Calculated properties

aniline adsorbed on AlN(10-10), with one OH on each top Al and one H on each top N, coverage 1.08 per nm², intact
functional: ωB97M-V//r²SCAN+rVV10
remark: not checked against measurements; the surface is metastable, as it has a lower form
energy of adsorption, negative when adsorption is favorable: -0.69 eV

amorphous Ga-Zn-O with Ga:Zn = 1:1, Ga atom (bonded to 5 O at 1.83 to 2.19 Å), defect-free, quenched sample 4
functional: LAK on r²SCAN geometries
remark: such values missed their lab check; a learned potential made the glass
⁷¹Ga quadrupole coupling constant (C_Q): -17.5 MHz

bare Ru(0001) slab, N atom (bonded to C and W, and to 2 Ru of the surface) of intact adsorbed W(NtBu)2(NMe2)2, coverage 0.63 per nm²
functional: PBEsol ΔSCF on r²SCAN+rVV10 geometries
remark: its lab check passed, but had no case like this; partly dissociated, with a bond stretched by over 18%; at best metastable, as a reacted form is lower
N 1s core-level binding energy (CLBE, Fermi-level reference, aligned to one measured peak): 397.40 eV

Ru(EtCp)2 adsorbed on bare β-Si3N4(0001), coverage 0.67 per nm², intact
functional: r²SCAN+rVV10
remark: partly dissociated, with a bond stretched by over 18%; the surface is metastable, as it has a lower form
d_min(Ru_ads-Si_surf): 2.36 Å
d_min(Ru_ads-N_surf): 2.18 Å
d_min(C_ads-Si_surf): 1.90 Å
d_min(C_ads-N_surf): 1.47 Å
largest change in Ru-C bond length on adsorption: 1.737 Å
largest change in C-C bond length on adsorption: 0.137 Å

amorphous phase of In-Ga-Zn-O with 2:3:1 cation stoichiometry, O atom (neighbours Ga at 1.82 Å (which has 5 O), Ga at 1.86 Å (5 O), In at 2.07 Å (5 O); 3.01 Å from the defect) at an O vacancy (charge 0; the missing O was bonded to 1 In and 2 Ga; nearest metals Ga at 1.6 Å, Ga at 1.6 Å, In at 2.3 Å, Ga at 3.5 Å and Ga at 3.8 Å)
functional: r²SCAN with half a core hole
remark: such values missed their lab check; a learned potential made the glass
O K-edge NEXAFS onset shift referenced to the same atom without the defect: -1.12 eV
O K-edge XAS spectral centroid relative to that of the same atom in the absence of the defect: -0.17 eV

reaction Ta(HN(CH3)2)(N(CH3)2)4(NH2)* → Ta(N(CH3)2)4(NH2)* + HN(CH3)2* on N-terminated ε-TaN(10-11)
functional: harmonic transition-state theory on r²SCAN+rVV10//rev-vdW-DF2
remark: the same calculation in rev-vdW-DF2 missed its lab check on barriers
log10 k_fwd (s⁻¹) at 200 °C: 10.1
log10 k_fwd (s⁻¹) at 300 °C: 10.7
log10 k_fwd (s⁻¹) at 400 °C: 11.1
log₁₀(k_−1/s⁻¹), reverse step, per site with θ = 1 for each reacting adsorbate, T = 300 °C: -15.0

HfZrO4 (space group Cmmm), Si at the Hf position
functional: HSE06 hybrid DFT
remark: the carriers may be the host's own; a charge may not be stable; the host's gap may be too narrow
(2−/0) transition level below the conduction band: 0.38 eV

diamond (C), S on a lattice site paired with a lattice vacancy, charge -1, spin 1/2, about D3d symmetry, nucleus: C with 4 C at 1.53 to 1.55 Å, 4.08 Å from the atom with the most spin, mean of 12 alike
functional: r²SCAN on HSE06 geometries
remark: in a test radical the isotropic part was over 25% off the all-electron value
carbon-13 contact hyperfine coupling: 4.77 MHz
dipolar ¹³C hyperfine coupling constant T (A∥ = a_iso + 2T): 0.41 MHz

the reaction CH2NH* → CH2* + NH* on Al-terminated NiAl(100)
functional: rev-vdW-DF2
r(C···N) of the scissile bond in the transition structure: 2.44 Å
TS imaginary mode frequency with a frozen slab (absolute value): 354 cm^-1
Bader charge on the adsorbate in the transition state (net): -2.10 e
ZPE correction to the forward barrier: -0.15 eV

Nb at an Ta site in a-Ta50Si20N30, mean over sites
functional: r2SCAN meta-GGA
remark: not checked against measurements; a learned potential made the glass
substitutional energy with respect to bulk niobium and bulk tantalum: -0.17 eV

aqueous cleavage of the Sn-O bond of Sn(CH3)2(OH)-OSn(OH)2CH3 (a cluster model of a tin-oxo resist) by HF with H3O⁺, 3 further explicit waters, etchant at 1 mol/L, its parts already together, a path on which the metal first binds the new group
functional: PBE0-D3(BJ)/SMD//B3LYP-D4
remark: this method missed its lab check; includes the metal's uptake of water; the metal may hold too few waters; forms with a further bridge, which can be much lower, were left out
Gibbs free energy of the reactant complex relative to the separated reactants at 25 °C: -53.6 kJ mol⁻¹
Gibbs free energy difference ΔG at 25 °C of transition state 1 (Sn-F formation accompanied by H transfer) with respect to the sum of the isolated reactants: -25.7 kJ mol⁻¹
ΔG of the intermediate vs. separated reactants (bond intact, new ligand other than H2O on the metal, 25 °C): -65.7 kJ mol⁻¹
Gibbs energy of the second transition state relative to the separated reactants, Sn–O forms and Sn–O breaks, 25 °C: -22.3 kJ mol⁻¹
G_rel of the product complex (25 °C, reference: infinitely separated reactants): -48.1 kJ mol⁻¹

a-InGaZnO4 (low density, 5.24 g/cc), In atom (neighbours O at 2.05, 2.06, 2.06 and 2.11 Å; nearest metal Zn at 3.15 Å; 3.94 Å from the defect) at an O vacancy with one H 2.5 Å away (charge 0; as H on metal; the missing O was bonded to 1 In, 1 Ga and 1 Zn; the metals nearest to the vacant site are In at 2.0 Å, Zn at 2.2 Å, In at 2.6 Å, Ga at 3.1 Å and Zn at 3.1 Å)
functional: HSE06 on r²SCAN geometries
remark: a learned potential made the glass; this form is never the stable one in HSE06
integrated s spin density within the atom's PAW sphere: 0.001 electrons
n_p↑ − n_p↓ within the atomic PAW sphere: 0.000 electrons
net spin of d character in the atom's projector augmented-wave sphere: 0.000 electrons

the reaction Ni(acac)2* → Ni(CH3C(O)CHC(CH2)O)(acac)* + H* on Ni/Si-terminated NiSi(111) precovered with 5.2 Cl per nm², 1.54 nm² cell, acac: acetylacetonate
functional: rev-vdW-DF2
remark: this method missed its lab check on clean surfaces' barriers; the layer rearranges into a higher form than its reference, and a lower one may exist; the search may have missed a lower arrangement of the layer
E_TS − E_IS, with the adsorbed reactant as initial state: 1.31 eV

interstitial H near the interface of HfO2 on GaN(0001), 0.1 Å into the GaN from interface 2, the N face, (000-1), of GaN against HfO2, bonded to 1 N at charge +1, bonded to 2 Hf at charge -1
functional: HISS
remark: one site in one model; shallow levels aren't counted
thermodynamically stable charge state for E_F at the GaN valence band maximum: 1 e
thermodynamically stable charge state at E_F = E_CBM in GaN: -1 e

H interstitial in the interfacial region of Al2O3 on In-terminated (001) InAs, 2.0 Å into the InAs from interface 2, the lower cation-terminated (001) face of InAs against Al2O3, bonded to 1 As at charge +1, bonded to 1 In at charge -1
functional: r2SCAN meta-GGA
remark: one site in one model; includes a wider rearrangement of the stack; not converged with the cell's size; the same calculation in HSE06 missed its lab check
effective U for charge state 0: -0.94 eV

OH-terminated bixbyite In2O3(111) with a bridging OH density of 3.4 nm⁻², surface O atom (bonded to H and In, and to Al of the adsorbate; 0.8 Å above the adsorbate-free surface's top heavy atom) beside the adsorbed product of the step O-H* + AlCl3 → O-AlCl2* + HCl, coverage 0.56 per nm²
functional: r²SCAN+rVV10
remark: the product may have lower forms
O–H bond length: 0.96 Å
O–In bond length: 2.23 Å
substrate–adsorbate bond distance d(O–Al): 1.80 Å

reaction Al(CH3)* → Al* + CH3* on Al/Rh-terminated RhAl(110) precovered with 5.9 P per nm², 1.01 nm² cell
functional: harmonic transition-state theory on rev-vdW-DF2
remark: this method missed its lab check on clean surfaces' barriers; the surface itself rearranges; the barrier may be too low, as DFT didn't follow the whole path
log10 k_fwd (s⁻¹) at 200 °C: -2.5
log10 k_fwd (s⁻¹) at 300 °C: 0.1
log10 k_fwd (s⁻¹) at 400 °C: 1.9
log₁₀(k_−1/s⁻¹), reverse step, per site with θ = 1 for each reacting adsorbate, T = 300 °C: 2.1

orthorhombic Sb2S3, K at the Sb position, on the 4c site with 6 S neighbours at a mean 2.84 Å
functional: r²SCAN+rVV10 with HSE06 band edges
remark: a further charge may be stable
highest stable defect charge state: 0.00 e
lower end of the stable charge-state range: -2 e

pre-reactive complex for gas-phase ligand exchange between ReF6 and AlI3 to form ReF5I and AlFI2, doublet
functional: ωB97X-D3(BJ)
ΔS(298 K, 1 bar) relative to separated reactants: -159.2 J/(mol K)
Hirshfeld partial charge summed over the first reactant's atoms: 0.26 e
excess of spin-up over spin-down electrons on the first reactant's atoms: 1.00

N on O's site with added F near the interface of amorphous Al2O3 on amorphous InGaZnO4, 0.2 Å into the amorphous InGaZnO4 from interface 1
functional: HISS
remark: one site in one model; its depth differs with its charge; not checked against measurements
F binding energy at fixed charge state q = +1 (free-atom reference, positive = bound): 4.05 eV
F binding energy at fixed charge state q = 0 (free-atom reference, positive = bound): 3.89 eV
F binding energy at fixed charge state q = -1 (free-atom reference, positive = bound): 4.09 eV
F binding energy with E_F at the conduction band edge of a-InGaZnO4 (free-atom reference, positive = bound): 4.60 eV

WS2, primary W recoil, 2H polytype, bonded to 6 S, 150-atom cell at 0 K, at r2SCAN+rVV10's lattice, kicked about 3° off [10-10], 65° from pointing at a bonded neighbour, on a line that passes 1.4 Å from the W atom 2.8 Å ahead
functional: r²SCAN molecular dynamics
peak displacement of the struck atom (88.7 eV recoil): 5.05 Å
peak displacement of the struck atom (106 eV recoil): 6.09 Å

Rh(acac)(a) → Rh(CH3C(O)CHC(CH2)O)(a) + H(a) over Rh(100), acac: acetylacetonate
functional: rev-vdW-DF2
r(C···H) of the scissile bond in the transition structure: 1.40 Å
TS imaginary mode frequency with a frozen slab (absolute value): 662 cm^-1
Bader charge on the adsorbate in the transition state (net): -0.44 e
ZPE correction to the forward barrier: -0.10 eV

anatase TiO2(101) after fluorination to 10.3 F nm⁻², reaction Ti* + 4 F* + 3 HNMe2(g) → Ti vacancy + TiF(NMe2)3(g) + 3 HF(g) at a top Ti atom (originally bonded to 4 O and 2 F), 1.16 nm² cell
functional: r²SCAN+rVV10
remark: this method missed its lab check on which materials etch
overall reaction energy per removed atom: 6.46 eV

ferroelectric orthorhombic HfO2, Ti at the Hf position paired with Zr at the Hf position, charge +1, spin 1/2, about C1 symmetry, nucleus: Hf with 7 O at 2.03 to 2.26 Å, 2.26 Å from the atom with the most spin
functional: HSE06 hybrid DFT
remark: hardly checked against measurements for such a metal; a lower, rearranged state exists; the electron may be partly the host's own; the isotropic part lacks core polarization
smallest-magnitude principal value of the ¹⁷⁷Hf hyperfine tensor: -8.89 MHz
principal component of A(¹⁷⁷Hf) with the second-largest magnitude: -9.54 MHz
largest-magnitude principal value of the ¹⁷⁷Hf hyperfine tensor: -9.96 MHz

bare iridium (111) substrate, band of the symmetric Ru-O stretch of O bonded to Ir and Ru (one mode per cell) at the reacting site after the step RuO4 → RuO3* + O*, 1.0 nm² cell
functional: rev-vdW-DF2
remark: not checked against measurements; the product may have lower forms
integrated IR absorption intensity per cell, polarised along the surface normal: 1.8 km/mol

baddeleyite (ZrO2), Sc at the Zr position paired with an O monovacancy, charge 0, spin 1/2, on the O site with 3 Zr at a mean 2.09 Å, about C1 symmetry, nucleus: Zr with 6 O at 2.04 to 2.26 Å, with the most spin
functional: DD-PBE0 on HSE06 geometries
remark: not checked against measurements
e²qQ/h (⁹¹Zr): -50.8 MHz

substitutional As at the Ti site 3.8 Å below the Si/Ti-terminated Ti5Si3(0001) surface
functional: r²SCAN+rVV10 on rescaled rev-vdW-DF2 geometries
remark: the same calculation in rev-vdW-DF2 missed its lab check on pure metals; the slab may have a lower magnetic state
substitutional incorporation energy (As source: gaseous AsH3 minus 3/2 H2, Ti sink: crystalline Ti): 1.96 eV

amorphous phase of In-Ga-Zn-O with 1:4:1 cation stoichiometry, O atom (bonded to 1 In and 2 Ga at 1.86 to 2.19 Å), defect-free, quenched sample 3
functional: LAK on r²SCAN geometries
remark: such values missed their lab check; a learned potential made the glass
¹⁷O quadrupolar coupling constant C_Q: 3.49 MHz

SiH2I adsorbate on the Si-terminated (011) surface of IrSi (axis setting b < a < c) precovered with 8.9 Cl atoms per nm², 1.57 nm² cell
functional: r²SCAN+rVV10//rev-vdW-DF2
remark: the same calculation in rev-vdW-DF2 missed its lab check on clean surfaces; an adsorbed state may be short-lived
weakening of adsorption relative to the clean surface (positive if weaker): 0.52 eV

α-quartz SiO2(0001) (9.7 geminal silanols per nm²) with 6.3 OH per nm² replaced by F, one impact of a neutral 50 eV Ar atom, incident along the normal, aimed at a point 0.1 Å from the highest Si atom, on a line that passes 1.10 Å from F 0.1 Å above the top and 1.50 Å from O 0.4 Å below the top, slab at 0 K, at the moment of the greatest force on the projectile
functional: PBEsol on r²SCAN geometries
remark: not checked against measurements; one trajectory, not a mean
potential energy U, with U = 0 for the slab at rest and the projectile infinitely far away: 17.98 eV

zinc-blende GaAs (space group F-43m), Mo on Ga's site, charge -1, atom: Mo with 4 As at 2.43 to 2.44 Å, part of the defect
functional: r2SCAN meta-GGA
Mo Bader charge q (ground state): 0.66 e

PF3* on Al/Ru-terminated RuAl(110)
functional: RPBE//rev-vdW-DF2
remark: the same calculation in rev-vdW-DF2 missed its lab check on binding energies
adsorption Gibbs free energy ΔG_ads(T, p) at T = 200 °C and p = 10 Pa, harmonic approximation: -0.23 eV
adsorption Gibbs free energy ΔG_ads(T, p) at T = 300 °C and p = 10 Pa, harmonic approximation: 0.02 eV
adsorption Gibbs free energy ΔG_ads(T, p) at T = 400 °C and p = 10 Pa, harmonic approximation: 0.26 eV